Computed values

At the r²SCAN+rVV10 level, CuSn2 (Fm-3m) shows a direction-averaged ωp of 8.851 eV, an intraband plasma energy for polarisation parallel to the basal plane of 9.134 eV, a ħω_p,c of 8.255 eV, a mean ρ0 × λ over crystal directions of 8.519 10⁻¹⁶ Ω m², a basal-plane ρλ of 8.032 10⁻¹⁶ Ω m² and an out-of-plane (c-axis) ρλ product of 9.692 10⁻¹⁶ Ω m².
According to vdW-DF3-opt1, Rb4HCl2Br (P2/m) has a calculated bandgap of 3.51 eV.
According to r²SCAN+D3(BJ), silicon tetrafluoride (I-43m) (remark: doubtful) has a lattice parameter a of 5.293 angstrom. In the lab, it shows a = 5.41 Å (128 K).
According to DFT (PBEsol), TiTaWMo (Pmmm) has a formation energy per atom of -0.06 eV atom⁻¹.
At the HSE06 hybrid DFT level, KSrNb2O6 (P4/mmm) shows a D(E) averaged from about 0.2 eV below to about 0.2 eV above EF of 0.156 states/eV per atom.
At the BLYP level, LuAuTe2 (R-3m) shows a formation energy per atom of -0.82 eV atom⁻¹.
At the SevenNet-0 (machine-learned potential) level, BaGeN2 (P4/nmm) shows a formation energy per atom of -0.32 eV atom⁻¹.
According to r2SCAN meta-GGA, YSc2In3N6 (P-3m1) has a harmonic mean of the directional hole effective masses of 0.442 m_0.